DFT results

Task: estimate the GFN1-xTB (tight binding) result for In3P2As (space group Imm2).
Answer: elastic Debye temperature 231.5 K